Simulation summary

Compound; Space group; Theory; Distance to the next valence band [eV]
F5 K3 Rb2; #12; r2SCAN meta-GGA; 0.01
double perovskite Sr₂NdSbO₆; -; r2SCAN meta-GGA; 0.00
molybdenum(VI) fluoride; #62; r2SCAN+rVV10; 0.00
Ba3 Sb3 Sc1; #14; r2SCAN+rVV10; 0.00
C₁₀H₂Ag₄O₈; #14; r2SCAN+rVV10; 0.09
H2 Mg3 Mo2 O10; #14; r2SCAN meta-GGA; 0.00
TlSnIF2; P21/m; r2SCAN+rVV10; 0.33
magnesium metastannate; #62; r2SCAN meta-GGA; 0.00
C₇H₁₂N₄O₅; #4; r2SCAN+rVV10; 0.00
Ag1 Br5 Cs2 Pd1; #123; r2SCAN+rVV10; 0.44
hexagonal digallium trisulfide; -; r2SCAN meta-GGA; 0.17
C13H18O2; P-1; r2SCAN+rVV10; 0.01
C₂H₆AlF₄N₅; #43; r2SCAN+rVV10; 0.00
Pd1 Sn1 Te3; #12; r2SCAN+rVV10; 0.16
C₁₃H₁₁Br₂NO₃S₂; #2; r2SCAN+rVV10; 0.01
CuAuGa2O4; P-6m2; r2SCAN meta-GGA; 0.20
Au3 Bi4 Nd3; #220; r2SCAN+rVV10; 0.00
Au1 K1 Se2; #127; r2SCAN+rVV10; 0.42
Ag1 Cl2 K5 O2; #65; r2SCAN+rVV10; 0.00
N2 Sr6 Te3; #167; r2SCAN+rVV10; 0.30
Sr3OS2; P-3m1; r2SCAN meta-GGA; 0.00
RbAlF4; P4/mbm; r2SCAN meta-GGA; 0.00
TlAgTeBr6; P312; r2SCAN+rVV10; 0.30
K2PmSmSe4; P2/m; r2SCAN+rVV10; 0.00